crystal  space group  case  theory  remark  result
amorphous Al2SiO5  -  reaction Si-O + NH3 → Si-NH2 + H-O of one molecule with one Si-O bond, at one 1.61 Å bond picked for a low transition state, with the attacked Si bonded to 4 O, and the leaving O to 1 Si and 1 Al at an angle of 122° to the bond, before the molecule comes  r2SCAN+rVV10  a learned potential made the glass  Bader charge of the attacked Si 3.24 e; Bader charge of the leaving O -1.62 e
Si vacancy near the interface of SiO2 on Si(001) under 1.5% biaxial tension  -  2.1 Å into the Si from interface 1, Si coordination 4  HSE06  one site in one model; one charge is only metastable; the defect moves or rebonds away from this site; includes a wider rearrangement of the stack; a lower state of another sort isn't counted; this method missed its lab check; includes rebonding  mass-weighted displacement ΔQ between the charge states (-1/-2) 11.9 amu^½ Å
wurtzite GaN  P63mc  Ta on Ga's site, charge +2, atom: N with 1 Ta at 1.95 Å and 3 Ga at 2.03 Å, 1.9 Å from the defect  r2SCAN ΔSCF  such values missed their lab check  core-level N 1s binding-energy shift (relative to the perfect crystal) 1.31 eV; initial-state part of the N 1s shift (relative to the perfect crystal) 1.38 eV; final-state (screening) part of the N 1s shift (relative to the perfect crystal) -0.07 eV
Cl on O's site in amorphous In-Ga oxide (In:Ga = 1:1)  -  at an O site originally bonded to Ga at 1.83 Å, In at 2.11 Å, In at 2.16 Å, Fermi level at the conduction band minimum, against ½Cl2 and ½O2  HISS  a learned potential made the glass; not checked against measurements; one site in one model  formation energy (charge +1) 2.47 eV; formation energy (charge -1) 3.63 eV
amorphous In-Ga-Zn-O (In:Ga:Zn = 2:1:1)  -  In atom (with a share of the trapped electrons; neighbours O at 2.11, 2.13 and 2.21 Å; nearest metal In at 2.93 Å; 2.74 Å from the defect) at interstitial H (charge -1; as a hydroxyl; nearest metals Ga at 2.5 Å, Ga at 2.6 Å, In at 2.7 Å, In at 2.7 Å and In at 2.8 Å)  LAK ΔSCF on r2SCAN geometries  not checked against measurements; a learned potential made the glass; metals trap two of the electrons, and in HSE06 such forms are almost never as stable as charge +1; includes a lasting rearrangement of the glass; without the cell's charged background, about 0.2 eV higher per unit of positive charge  core-level In 3d binding-energy shift (relative to its element's mean in the defect-free film) -0.13 eV
diamond cubic elemental silicon  Fd-3m  nearest-neighbor As_Si–N_i pair, Cs-symmetric defect, net charge 0  RPBE at r2SCAN's lattice  -  mean distance from N to 2 Si neighbours (for the defect's N, 64-site cell, one k-point) 1.733 Å
Rh thermal ALD on Rh(111) with Rh(acac)(COD) as the precursor and NH3 as the co-reactant  -  doses: 10 Pa for 2 s then 100 Pa for 10 s, with 5 s purges, acac: acetylacetonate, cod: 1,5-cyclooctadiene  a mean-field microkinetic model on optB88-vdW//rev-vdW-DF2 (worse than guessing on published processes)  this model missed its lab check; the model has no sink for the precursor's carbon, so any that stays limits growth; no growth of Rh, with solid C favoured; that may be false, as this functional puts deposition too far uphill  net Rh growth per cycle (200 °C) 0.00 atoms/nm²; net Rh growth per cycle (300 °C) 0.00 atoms/nm²
bare Mo(110) slab  -  reaction benzotriazole → C6H4N3* + H* (by N-H scission), 1.12 nm² surface unit cell  optB88-vdW//r2SCAN+rVV10  not checked against measurements  reaction energy (from the separated reactants to the adsorbed products, with the surface annealed) -4.15 eV
InGaZnO4 in the amorphous phase  -  Ga atom (bonded to 5 O; 3.02 Å from the defect) at interstitial H (charge +1; as a hydroxyl; nearest metals In at 2.6 Å, In at 2.7 Å, Ga at 3.0 Å, Ga at 3.0 Å and Zn at 3.4 Å)  LAK on r2SCAN geometries  such values missed their lab check; a learned potential made the glass  quadrupole coupling C_Q of ⁷¹Ga 13.3 MHz
Ti substituting for N in free-standing single-layer h-BN  -  -  rev-vdW-DF2  -  most stable charge with Fermi level in mid gap 0.00 e
amorphous In-Ga-Zn-O (In:Ga:Zn = 1:4:1)  -  O atom (bonded to 1 In and 2 Ga at 1.87 to 2.18 Å), quenched structure 1, no defects  HSE06 on r2SCAN geometries  such values missed their lab check; a learned potential made the glass  quadrupole coupling C_Q of ¹⁷O 6.13 MHz
gaseous GeBr2I2  -  name: dibromodiiodogermane  PBE0-D3(BJ)//ωB97X-D3(BJ)  not checked against measurements  adiabatic ionization energy 9.24 eV; adiabatic electron affinity 2.59 eV